Computed values

With r²SCAN-D4//ωB97X-D3(BJ), we obtain for gaseous RhH2Cl (name: chlorodihydridorhodium) (remark: not checked against measurements) an E(neutral) − E(anion) at the anion's equilibrium geometry of 3.06 eV.

With LDA, we obtain for Sb/N co-substituted anatase TiO2 with 1 Sb on the Ti sublattice and 1 N on the O sublattice per 8 f.u. (most stable configuration found, fully relaxed cell, Cm symmetry, parent anatase axes a ≤ b) (remark: the same calculation in r2SCAN+rVV10 missed its lab check) a soft-mode frequency along the a axis of 253 cm-1, a soft phonon frequency for polarization along b of 255 cm-1, a soft-mode frequency ωs in the c direction of 323 cm-1, a soft-mode share of the a-axis lattice permittivity of 0.47, a b-axis soft-mode contribution normalized to the b-axis ionic dielectric constant of 0.47 and a fraction of the c-axis ionic permittivity due to the soft mode of 0.22.

With B3LYP-D4/C-PCM, we obtain for the intermediate in the aqueous cleavage of the Si-C bond of SiF3-CH3 (a cluster model of a low-k organosilicate) by acid hydrolysis with H3O⁺ (1 further explicit water, etchant at 1 mol/L, associative path; at this point: adduct) a Si-C bond distance (bond to the leaving group) of 1.838 angstrom, a length of the new Si-O bond of 2.049 angstrom and an angle θ between the newly formed bond and the bond to the leaving group (LG) of 88 °.

Calculations on the gas-phase reaction SiH3OH → SiH2O + H2 with transition-state theory on ωB97M(2)//PBE0-D3(BJ) with Lindemann falloff (remark: the same calculation in ωB97M-V missed its lab check on main-group rates) yield a log10 k(T, p) in s⁻¹ for T = 300 °C, p = 100 Pa, bath gas N2 of -12.3.

With r²SCAN, we obtain for a Zn atom (bonded to 4 O; 3.19 Å from the defect) at interstitial H (charge +1; as a hydroxyl; nearest metals Ga at 2.3 Å, In at 2.5 Å, In at 2.8 Å, In at 3.1 Å and Zn at 3.2 Å) in a-InGaZnO4 obtained at a quenching rate of 3 K ps⁻¹ (remark: such values missed their lab check; a learned potential made the glass) a C_Q(⁶⁷Zn) of -30.7 MHz and a quadrupolar asymmetry parameter ηQ of 0.30.

Calculations on gaseous VO(NH2)3 (name: triamidooxovanadium) with PBE0-D3(BJ)//ωB97X-D3(BJ) (remark: not checked against measurements) yield a VIE of 8.66 eV, an AIE of 8.34 eV, a vertical EA of 0.01 eV, an adiabatic electron affinity EA_ad of 1.03 eV and an E(neutral) − E(anion) at the anion's equilibrium geometry of 1.88 eV.

Calculations on substitutional P on the O site in monoclinic HfO2 (charge 0, spin 1/2, on the O site with 3 Hf at a mean 2.08 Å, about C1 symmetry, nucleus: P with 4 Hf at 2.42 to 2.78 Å and 3 O at 2.59 to 2.76 Å, part of the defect and with the most spin) with HSE06 (remark: this charge is never the stable one) yield an integrated spin magnetization in the atom's Voronoi volume of 0.622 electrons, a s-orbital spin population in the atom's PAW sphere of 0.013 electrons, a PAW-sphere p spin population of the atom of 0.364 electrons and a d-projected spin magnetization within the atom's PAW sphere of 0.005 electrons.

Calculations on substitutional S on the Si site at the CSL interface of B20-type CoSi(001) against O-terminated α-quartz SiO2(0001) (1.54 nm² of interface per solute atom, surface cell ratio 8:7, relative rotation 0°, residual SiO2 strain 2.9% / 1.8%) with RPBE (remark: not checked against measurements; an idealized interface, with no sites tried inside the SiO2; the partner has distorted; the host has moments that may be an artifact; the interface was relaxed in a higher electronic state) yield an E_seg at the most stable segregation site, relative to a substitutional site in bulk CoSi (negative if bound) of -1.83 eV.

With r²SCAN+rVV10, we obtain for the reaction C2H3O2* + H2 → AcOH + H* at a full inhibitor layer of acetic acid (bound by AcOH + NH2* → C2H3O2* + NH3; 4.3 per nm²) on NH2/NH-terminated amorphous Si3N4 (4.3 NH2/nm², 4.3 NH/nm²) (simulation cell cross-section 1.16 nm²) (remark: its edge-sharing tetrahedra may be unusually reactive; one patch of a glass that a learned potential made; the slab has a lower form) a H–Si bond length of the newly formed bond in the product of 1.47 angstrom.

With HSE06 on r²SCAN geometries, we obtain for the O atom (of those within 4 Å) whose 1s level changes most at an O vacancy holding one H (charge +1) in non-crystalline In-Ga oxide of metal composition In:Ga = 3:1 (remark: such values missed their lab check; a learned potential made the glass; some sites include a lasting rearrangement of the glass) a site-averaged magnitude of C_Q for ¹⁷O (12 sites) of 3.92 MHz, a minimum absolute nuclear quadrupole coupling constant C_Q of oxygen-17 among 12 sites of 1.63 MHz, a largest absolute ¹⁷O quadrupole coupling constant C_Q among 12 sites of 7.08 MHz, a site-to-site variation in the absolute ¹⁷O quadrupole coupling constant C_Q (1σ, 12 sites) of 1.64 MHz, a ¹⁷O C_Q magnitude (mean of the 3 sites with 2 In and 1 Ga neighbors) of 4.59 MHz and a size of the quadrupole coupling C_Q of ¹⁷O (mean over the 4 sites where it's bonded to 4 In) of 2.81 MHz.

Calculations on Si_Se point defect in suspended monolayer 2H-MoSe2 with HSE06 (remark: depends on the cell's size; such values missed their lab check) yield a trap level Et − Ev (+/0) of -0.19 eV, a trap depth Ec − Et (+/0) of 2.16 eV and a vacuum-aligned ε(+1/0) of -5.91 eV.

With HSE06 (partly with r²SCAN force constants) + T-matrix and Boltzmann transport, we obtain for substitutional B on the As site in zinc-blende AlAs (q = -2, n_def = 1 × 10²⁰ cm⁻³, no scattering by free carriers) (remark: the same calculation in r2SCAN missed its lab check on dopants that give free carriers) a mean phonon-defect scattering rate at 0.5 THz (mass perturbation only) of 0.011 ns⁻¹, a mean phonon-defect scattering rate at 1 THz (mass perturbation only) of 0.18 ns⁻¹, a mean phonon-defect scattering rate at 1.5 THz (mass perturbation only) of 0.93 ns⁻¹, a mean phonon-defect scattering rate at 2 THz (mass perturbation only) of 3.1 ns⁻¹, a mean phonon-defect scattering rate at 3 THz (mass perturbation only) of 21 ns⁻¹ and a mean phonon-defect scattering rate at 4 THz (mass perturbation only) of 64 ns⁻¹.

With rev-vdW-DF2, we obtain for AlH(CH3)* on Al/Ni-terminated NiAl(110) precovered with 12.8 Al*/nm² (cell cross-section 0.94 nm^2) (remark: this method missed its lab check on clean surfaces; an adsorbed state may be short-lived) a formation energy from bulk Al and gaseous CH4 of 0.31 eV and a shift in adsorption energy vs. the clean surface (positive if weaker) of 0.80 eV.

With B2GP-PLYP-D3(BJ)//ωB97X-D3(BJ), we obtain for gaseous MnO3⁻ (singlet, anion of: manganese trioxide) a relative electronic energy of the triplet (singlet = 0) of 2.47 eV.

With r²SCAN-D4//PBE0-D3(BJ), we obtain for the gas-phase reaction SrCp2 + NH3 → SrCp(NH2) + CpH (remark: not checked against measurements) a reaction enthalpy at 298 K of 156.6 kJ mol⁻¹.

With HISS, we obtain for an N dangling bond (backed by three Ga) near the interface of Si3N4 on the polar faces of GaN (0.9 Å into the GaN from interface 2, the N face, (000-1), of GaN against Si3N4, total charge 0, reaction: N-H + H′2 → N-H′ + HH′) (remark: one path at one site in one model; not checked against measurements) an energy of the initial state with respect to a lone neutral passivated site and a free H2 molecule of 0.14 eV and a final-state energy EFS measured from the neutral passivated site and gas-phase H2 at infinite separation of 0.81 eV.

Calculations on the elementary step CHCCHCHCCHO* + * → CHCCHCHC* + HCO* on W(110) with RPBE//rev-vdW-DF2 yield a forward barrier Ea,fwd, referenced to the adsorbed reactant of 0.82 eV.

Calculations on an N atom (in a molecule with no bond to the surface; bonded to N and C; accepting an H bond from O) of intact adsorbed benzotriazole on α-cristobalite SiO2(101) with 4.9 single silanols per nm² (coverage 0.61 per nm²) with PBEsol ΔSCF on r²SCAN+rVV10 geometries (remark: its lab check passed, but had no case like this) yield a binding energy Eb of the nitrogen 1s level with respect to the vacuum level of the surface without adsorbates (calibrated to one measured line) of 405.55 eV.

Calculations on an unsupported 0.51-nm-thick nanosheet with (10-10) faces, made of WC [P-6m2, No. 187] (4 atomic layers thick, inequivalent surfaces, C termination on top, current in the [1-210] direction at 300 K) with r²SCAN (remark: not checked against measurements; magnetic here, unlike the bulk, perhaps spuriously; functionals differ widely on its moments) yield a ballistic conductance per unit width of 8.45 G₀/nm, an area-normalized ballistic conductance of 1.30 ×10¹⁵ S/m², a ratio of ballistic conductance per cross-sectional area to that of the bulk of 4.90, a bulk-normalized conductivity (CRTA, same τ as bulk) of 5.00 and a relative contribution of the majority spin channel to the total ballistic conductance of 51 %.

Calculations on interstitial Ni in Ni5Al3 [Cmmm, No. 65] (with b the longer of the a and b axes) with RPBE + defect scattering theory (remark: not checked against measurements; a host atom left its site as it relaxed) yield an isotropic average of the dilute-limit defect resistivity per at.% of 24.0 μΩ cm per at.%.

Calculations on the formation of HCl* and Si* from SiCl* and H* on the Si-terminated IrSi (011) facet (axis convention b < a < c) with rev-vdW-DF2 (remark: not checked against measurements) yield a ΔrE for separately adsorbed species of 1.18 eV.

With r²SCAN+rVV10, we obtain for CH3F adsorbed on hydroxylated m-ZrO2(-111), 4.5 bridging OH nm⁻² (intact molecule, surface coverage 0.75 nm^-2) (remark: not checked against measurements) an Ead (negative values indicate attraction to the surface) of -0.64 eV.

Calculations on an O atom (neighbours Zn at 2.00 Å (which has 4 O), In at 2.06 Å (4 O), In at 2.18 Å (6 O), In at 2.33 Å (6 O); 3.22 Å from the defect) at an O vacancy (charge 0; the missing O was bonded to 3 In and 1 Zn; nearest metals In at 1.8 Å, Zn at 2.4 Å, In at 2.6 Å, In at 2.7 Å and In at 3.0 Å) in non-crystalline In-Zn oxide of metal composition In:Zn = 5:1 with r²SCAN (remark: such values missed their lab check; a learned potential made the glass; it may ionize in a larger cell) yield a ¹⁷O quadrupole coupling constant (C_Q) of -3.04 MHz and a quadrupolar asymmetry parameter ηQ of 0.74.

Calculations on MoO2Cl2 adsorbed on clean ruthenium (10-10) surface (simulation cell cross-section 0.92 nm²) with r²SCAN+rVV10 (remark: r2SCAN+rVV10's magnetism here may be an artefact) yield a change in surface dipole moment per simulation cell upon adsorption (positive when its positive end faces outward) of -0.06 e Å, a Δφ on adsorption of 0.12 eV, a ZPE correction to E_ads of -0.02 eV and a ΔS_ads^harm at 250 °C, 1 bar of -191 J/(mol K).

With RPBE//rev-vdW-DF2, we obtain for Mo(CH2CHCHCH2)(CH2CHCCH2) adsorbed on the Mo(110) surface (remark: the same calculation in rev-vdW-DF2 missed its lab check) a formation energy, ΔE_form, using solid Mo, CH4 gas and H2 gas as references of 8.67 eV.

Calculations on bond cleavage in Mo(NH3)Cl5* yielding Mo(NH3)Cl4* and Cl* on the Mo/N-terminated (001) facet of β-phase Mo2N with RPBE//rev-vdW-DF2 (remark: further bonds break past the saddle) yield a forward barrier Ea,fwd, referenced to the adsorbed reactant of 0.90 eV.

With r²SCAN+rVV10, we obtain for the reaction O-H* + Hf(MeCp)2Me(OMe) → O-Hf(MeCp)2Me* + MeOH (Hf(MeCp)2Me(OMe) = methoxo(methyl)bis(methylcyclopentadienyl)hafnium) on a-Ta2O5 (4.7 OH/nm²) (simulation cell cross-section 1.27 nm²) (remark: not checked against measurements; one patch of a glass that a learned potential made; the slab has a lower form) a reaction energy to the adsorbed products, relative to the separated reactants of -1.38 eV, a reaction energy between isolated reactants and isolated products of -1.21 eV and a gaseous product desorption energy of 0.17 eV.

Calculations on the Ir(CH2CHCH2)3 + O → Ir(CH2CHCH2)2(CH2CCH2) + OH reaction with all species adsorbed on Ir(211) with optB88-vdW//rev-vdW-DF2 (remark: this method puts whole depositions too far uphill) yield a ΔrE for separately adsorbed species of -0.55 eV.

With PBE0-D3(BJ), we obtain for the gas-phase reaction LuEt3 → LuHEt2 + C2H4 (remark: not checked against measurements; the saddle lies below the separated products) an enthalpy of activation at 298 K (one step) of 78.7 kJ mol⁻¹ and a ΔS^‡ for one step at 298 K, 1 bar of -16 J/(mol K).

Calculations on a Ga atom (bonded to 4 O; 3.06 Å from the defect) at interstitial H (charge -1; as a hydroxyl; nearest metals Zn at 2.4 Å, Ga at 2.4 Å, Ga at 2.9 Å, Ga at 3.1 Å and Ga at 3.6 Å) in non-crystalline Ga-Zn oxide of metal composition Ga:Zn = 5:1 with LAK on r²SCAN geometries (remark: such values missed their lab check; a learned potential made the glass; metals trap two of the electrons, and in HSE06 such forms are almost never as stable as charge +1; includes a lasting rearrangement of the glass) yield a ⁷¹Ga quadrupolar coupling constant C_Q of 21.0 MHz.

Calculations on a free-standing 1.06 nm thick (110) film of IrAl [Pm-3m] (5 atomic layers, with 7.9 H atoms/nm² adsorbed in an ordered layer on the top face, 300 K, current along [1-10]) with PBEsol + non-self-consistent spin-orbit coupling on rescaled r²SCAN geometries (remark: not checked against measurements) yield a ballistic conductance per unit width of 5.73 G₀/nm, an area-normalized ballistic conductance of 0.420 ×10¹⁵ S/m², a ratio of ballistic conductance per cross-sectional area to that of the bulk of 1.37, a bulk-normalized conductivity (CRTA, same τ as bulk) of 1.43 and a fraction of the adsorbate-free film's ballistic conductance along the same lattice direction of 1.10.

With r²SCAN-D4//ωB97X-D3(BJ), we obtain for the gas-phase dissociative ionization e⁻ + EtNH2 → NH2CH2CH2⁺ (rearranged) + H + 2 e⁻ (parent molecule: ethylamine) a 0 K thermochemical limit for the reaction of 9.43 eV.